DFT results

When antipolar Pbca ZrO₂ co-doped with 12.5% La and 6.25% Ce on the cation sublattice and charge-compensated by 3.12% vacancies on the O sublattice (stress-free, one quasi-random Zr26La4Ce2O62 cell) is calculated with r2SCAN+rVV10 (remark: the antipolar phase is strongly distorted), the ECN of O is 3.3 and the d_mean(O), bond length is 2.174 Å.
When a Zn atom (neighbours O at 1.93, 1.96 and 2.00 Å; H at 1.62 Å; nearest metal Ga at 2.95 Å; 1.62 Å from the defect) at an O vacancy holding one H (charge +1; as H on metal; the missing O was bonded to 1 Ga and 2 Zn; nearest metals Ga at 1.6 Å, Zn at 2.0 Å, Zn at 2.1 Å, Zn at 3.4 Å and Ga at 3.6 Å) in a-InGaZnO₄ (low density, 5.24 g/cc) is calculated with LAK on r2SCAN geometries (remark: such values missed their lab check; a learned potential made the glass), the electric quadrupole interaction constant C_Q(⁶⁷Zn) is -12.9 MHz and the η (EFG) is 0.61.
When the transition state of the gas-phase oxygen transfer Ir(acac)(CO) + N2O → IrO(acac)(CO) + N2 (singlet path; acac: acetylacetonate) is calculated with ωB97X-D3(BJ), the d(N–O) of the breaking bond is 1.69 Å, the breaking-bond N-O MBO is 0.45, the forming Ir–O bond length is 2.01 Å and the MBO(Ir···O) for the bond being formed is 0.98.
When a Si dangling bond (backed by two Ge and one O) with As in place of the Si near the interface of HfO2/SiO2 on Si0.75Ge0.25(001) strained to Si (0.4 Å into the Si0.75Ge0.25 from interface 4, the lower (001) face of Si0.75Ge0.25 against SiO2) is calculated with HISS (remark: one site in one model; not checked against measurements), the passivation reaction energy (negative if exothermic) exchanging atoms with grey As and Si (Fermi level at mid-gap of Si0.75Ge0.25) is -0.12 eV.